formula, system, method, remark, "closest H···Si contact, H of the molecule to Si of the surface [Å]", height of the precursor Mo atom above the topmost heavy atom of the undisturbed layer [Å], adsorbate net charge from Bader analysis [e]
a-SiO2 with an OH site density of 4.1 sites/nm², "dicarbonyl(methylcyclopentadienyl)(nitrosyl)molybdenum adsorbed on a full inhibitor layer of bis(dimethylamino)dimethylsilane (bound by SiMe2(NMe2)2 + H* → SiC4H12N* + C2H7N; 2.1 per nm²), 1.45 nm² supercell", r²SCAN+rVV10, one patch of a glass that a learned potential made; the slab has a lower form, 3.08, 1.5, -0.01